Simulation summary

Ba1 Ge2 Mn2 (I4/mmm), ↑↓↑↓ spin stacking of (100) planes | rVV10 (remark: doubtful: it includes the strain energy of another functional's geometry) | energy difference ΔE with respect to the ferromagnetically initialised state -3.70 meV per Mn atom
Ba2 Cu3 Fe1 Ga10 (Cm), 10 GPa | r²SCAN | longest Cu–neighbour distance in the first coordination sphere 2.555 Å | dilatation ΔV/V -10.84 %